Simulation summary

crystal & symmetry & theory & average volume per atom [Å³/atom] \\
\hline
GaRhCa$_{2}$ & P2$_{1}$/m, No. 11 & r²SCAN & 24.5 \\
Mg$_{3}$Y$_{2}$Ba & P4/mmm, No. 123 & r²SCAN & 31.7 \\
Al$_{3}$RhY$_{2}$LaSi$_{2}$ & Amm2, No. 38 & r²SCAN & 20.3 \\
SnIn$_{2}$PbCl$_{6}$ & R3, No. 146 & r²SCAN+rVV10 & 29.1 \\